compound	symmetry	system	theory	remark	result
pristine TiN(100)	-	ordered monolayer of the alkyne C12H5F17 (R-C≡CH → RCC* + ½ H2, R = 1H,1H,2H,2H-perfluorodecyl), 2.8 × 10¹⁴ molecules/cm², 1 per cell	rev-vdW-DF2	not checked against measurements	monolayer formation energy per molecule from the uncoated substrate and the vapor (negative values favorable) -0.98 eV; energy change per unit area on reaction of the gas with the uncoated surface (negative if energy is released) -2.7 eV/nm²; work function of the bare surface 3.20 eV
freestanding AlN thin film with (101̄0) orientation and 6 cation layers derived from the wurtzite structure (P63mc)	-	1 Y_Al in a bare 3×2 cell of 92 Å², dopants in the first cation layer	r2SCAN+rVV10	not checked against measurements	solution energy (taking up rock-salt YN and giving off wurtzite AlN) -0.179 eV per Y; change in the vacuum level difference across the slab relative to the undoped slab (surface closer to the dopants minus surface farther away) -0.88 eV
nickel monosilicide (NiSi)	Pnma	solute Ca atoms, rich limits from the elemental reference phases or the onset of spontaneous vacancy formation, neglecting secondary compound phases	r2SCAN meta-GGA	this method missed its lab check; this route is in doubt	Q (V_Si mechanism, equilibrium, Ni-rich, from the most stable site) 1.47 eV; Q (V_Si mechanism, equilibrium, Si-rich, from the most stable site) 2.41 eV
an O vacancy near the interface of amorphous La2O3 on amorphous SiO2	-	4.9 Å into the amorphous La2O3 from interface 1, at a site bonded to 4 La	r2SCAN meta-GGA	one site in one model; includes a wider rearrangement of the stack; not converged with the cell's size; a lower structure may be missing; the same calculation in HSE06 missed its lab check	effective correlation energy U_eff at charge state +1 0.21 eV
4H-silicon carbide	-	beryllium-chlorine pair (Be_Si–Cl_C), C_h–Si_k site pair, total magnetization 1 μ_B (q = 0) and 0 μ_B (q = -1)	HSE06 hybrid DFT	depends on the cell's size; such values missed their lab check	PL FWHM (0 K, hole capture, initial charge -1) 0.48 eV
bare bixbyite In2O3(111)	-	C atom (bonded to O and 2 C, and to O of the surface) of intact adsorbed acetylacetone (enol), coverage 0.56 per nm²	r2SCAN ΔSCF on r2SCAN+rVV10 geometries	at best metastable, as a reacted form is lower	C 1s binding energy (referenced to the vacuum level of the adsorbate-free surface, calibrated to one measured line) 292.83 eV
amorphous In-Ga-Zn-O (In:Ga:Zn = 1:3:6)	-	O atom (bonded to 3 Zn; to 4 Zn without the defect; 3.97 Å from the defect) at interstitial H (charge +1; as a hydroxyl; nearest metals Zn at 2.4 Å, Zn at 2.4 Å, Zn at 2.5 Å, Ga at 2.6 Å and Zn at 2.6 Å)	r2SCAN meta-GGA	not checked against measurements; a learned potential made the glass; without the cell's charged background, about 0.2 eV higher per unit of positive charge; with the core hole its sign may differ	ΔE_B(O 1s, initial state) with respect to the pristine-film O average -0.54 eV; ΔE_B(O 1s, initial state) with respect to the same site in the defect-free cell -0.66 eV
Sr-doped polar orthorhombic Hf₀.₅Zr₀.₅O₂ (Pca2₁) with Sr on 3.12% of cation sites and charge-compensating vacancies on 1.56% of O sites	-	(001) film, -1% biaxial strain, Zr₁₆Hf₁₅SrO₆₃ SQS cell, homogeneous polarization switching via Pbcm with O crossing the cation planes	DFT (PBEsol)	not checked against measurements	ferroelectric switching barrier 143.6 meV per formula unit; energy difference between the reversed and initial states at fixed dopant positions 0.6 meV per formula unit; spontaneous polarization P_s (half the switched charge along c) 64.5 μC/cm2